1. tetragonal NbP (niobium phosphide) (I41md), suspended (112)-oriented film, 1.09 nm in thickness,, 10 atomic layers thick, different top and bottom surfaces, ordered adsorption of O (3.4 atoms/nm²) on the Nb-terminated top only, conduction along [1-10] at 300 K: PBEsol + non-self-consistent spin-orbit coupling on rescaled r2SCAN geometries (remark: not checked against measurements; for the clean film: functionals differ widely on its moments) ballistic conductance relative to the clean film along the same crystal direction 0.555
2. tetragonal CuAl2 (copper dialuminide) (I4/mcm), suspended (101)-oriented film, 1.12 nm in thickness,, 18-atomic-layer slab, both surfaces Al-terminated, unrelaxed spacing of 0.34 Å to the subsurface Cu layer, ordered F adlayer (4.3 atoms/nm²) on the top surface, T = 300 K, transport along [1-1-1]: PBEsol on rescaled r2SCAN geometries (remark: not checked against measurements; for the clean film: partly reconstructed from the ideal cut) ballistic conductance relative to the clean film along the same crystal direction 0.845
3. tetragonal TaP (tantalum phosphide) (I41md), suspended (001)-oriented film, 1.14 nm in thickness,, thickness: 8 atomic layers, termination: asymmetric (Ta on top), top-side adsorbate: ordered O at 9 atoms/nm², temperature: 300 K, transport axis: in-plane <100> with the higher conductance: PBEsol on rescaled r2SCAN geometries (remark: not checked against measurements; for the clean film: functionals differ widely on its moments) ballistic conductance relative to the clean film along the same crystal direction 0.759
4. tetragonal NbAs (niobium arsenide) (I41md), suspended (100)-oriented film, 0.69 nm in thickness,, 4-atomic-layer slab, ordered F adsorption on the top side at a coverage of 2.4 × 10¹⁴ atoms/cm², conduction along [001] at 300 K: PBEsol + non-self-consistent spin-orbit coupling on rescaled r2SCAN geometries (remark: not checked against measurements; a slightly lower magnetic state may exist; for the clean film: a slightly lower magnetic state may exist) ballistic conductance relative to the clean film along the same crystal direction 0.943